First-principles data

- Co12Ni3Pd (P-6m2): PBEsol total magnetic moment per atom 1.35 μB/atom
- indium nickel oxide (InNiO3) (Pnma, No. 62), (001) surface plane, 5.1 Å film: r²SCAN total magnetic moment per atom 0.20 μB/atom
- RuRh3Co2 intermetallic (P3m1, No. 156), (11-20) surface plane, 5.3 Å film: HISS total magnetic moment per atom 1.78 μB/atom
- Rh6NiAl5 (Cmmm), (010) surface, 18.8 Å film: LDA total magnetic moment per atom 0.08 μB/atom
- indium manganese zirconium sulfide (In2MnZr2S6) (C2/m, No. 12), (010) surface plane, 10.9 Å film: r2SCAN+rVV10 (remark: not the ground state) total magnetic moment per atom 0.45 μB/atom
- Ta5VCrGa intermetallic (Pmm2, No. 25): r²SCAN (remark: doubtful) total magnetic moment per atom 0.08 μB/atom
- Sc4CoCu3 intermetallic (P4/mmm, No. 123), (110) surface plane, 6.7 Å film: HISS total magnetic moment per atom 0.12 μB/atom
- copper niobium oxide (Cu3Nb2O8) (P-1, No. 2), (010) surface plane, 4.8 Å film: HSE06 (remark: not the ground state) total magnetic moment per atom 0.23 μB/atom
- Pd5Ni2 intermetallic (I4/mmm, No. 139), (100) surface plane, 5.4 Å film: PBEsol (remark: doubtful: the cells may differ in a second way, such as a distortion that only some of them made, so their differences needn't come from the stated change) total magnetic moment per atom 0.41 μB/atom
- rubidium cerium sulfide (RbCeS2) (R-3m, No. 166): EV93 total magnetic moment per atom 0.25 μB/atom
- Co3Pt4Ni (I4/mmm), (100) surface, 9.4 Å film: AM05 total magnetic moment per atom 1.03 μB/atom
- potassium gadolinium telluride (KGdTe4) (P4/nbm, No. 125), (100) surface plane, 6.7 Å film: PBEsol total magnetic moment per atom 1.17 μB/atom
- radium lanthanum osmium oxide (Ra2LaOsO6) (Fm-3m, No. 225), (110) surface plane, 9.1 Å film: r²SCAN (remark: not the ground state) total magnetic moment per atom 0.27 μB/atom
- FeMnCo2Ni8 intermetallic (P-31m, No. 162): PBEsol total magnetic moment per atom 1.13 μB/atom
- Fe2Co2PtNi intermetallic (P-3m1, No. 164), (10-10) surface plane, 3.5 Å film: HSEsol total magnetic moment per atom 1.98 μB/atom
- copper platinum fluoride (CuPtF6) (R-3, No. 148), (10-10) surface plane, 5.8 Å film: r2SCAN+rVV10 total magnetic moment per atom 0.12 μB/atom
- Mn2Fe3 intermetallic (C2/m, No. 12): BEEF-vdW total magnetic moment per atom 0.73 μB/atom
- cobalt chromium sulfide (Co2CrS4) (P-42m, No. 111): HSE06 (remark: doubtful) total magnetic moment per atom 0.57 μB/atom
- IrRh3Co4Al8 intermetallic (P4/mmm, No. 123): r²SCAN (remark: doubtful) total magnetic moment per atom 0.06 μB/atom
- hafnium zirconium vanadium sulfide (HfZrVS6) (R3, No. 146), free-standing 2D crystal, 2 layers: PBEsol+SOC total magnetic moment per atom 0.11 μB/atom
- CoAg intermetallic (P3m1, No. 156), (11-20) surface plane, 6.7 Å film: r²SCAN total magnetic moment per atom 0.98 μB/atom
- cobalt platinum oxide (CoPt2O6), film, in (10-10) orientation,, about 13 Å thick (on the ordered crystal's own axes), with Se for the outermost O: HSE03 total magnetic moment per atom 0.41 μB/atom
- Np2Ni2In intermetallic (P4/mbm, No. 127): r²SCAN (remark: not the ground state) total magnetic moment per atom 1.48 μB/atom
- KMoPO5Cl(100) surface (P4/nmm, No. 129), 9.7 Å film: r²SCAN total magnetic moment per atom 0.11 μB/atom